A self-trapped electron in SrNb2O4 (space group Pbcm) was studied in r²SCAN (remark: no self-trapped carrier was found), where its energy gain of the trapped state over the delocalized state equals 0.00 eV.